Relaxed structures from a DFT study of InAlP2 (P-4m2) with Te on 6.25% of the P sites (1.4×10²¹ cm⁻³); ordered alloy, periodic array of neutral dopants, at the undoped r2SCAN lattice

They can include metastable forms, forms that only their symmetry keeps from distorting, and reference structures, such as a clean host or a free molecule. Many lattices were held, and may come from another functional.

A doped cell (Al8In8P15Te), relaxed in r2SCAN on the undoped crystal's lattice:
{"group": "Fmm2", "cell": {"a": 16.066, "b": 16.066, "c": 11.388}, "sites": [["Al", "8d", 0.124, 0, 0.6249], ["Al", "8d", 0.1391, 0, 0.1384], ["Al", "16e", 0.1258, 0.2496, 0.1242], ["In", "8c", 0, 0.1238, 0.3756], ["In", "8c", 0, 0.1418, 0.8576], ["In", "16e", 0.2498, 0.1255, 0.8761], ["P", "4a", 0, 0, 0.5126], ["P", "8b", 0.25, 0.25, 0.0116], ["P", "8c", 0, 0.2479, 0.5136], ["P", "8d", 0.2467, 0, 0.5104], ["P", "16e", 0.1255, 0.1265, 0.2407], ["P", "16e", 0.128, 0.1255, 0.7352], ["Te", "4a", 0, 0, 0.0076]]}
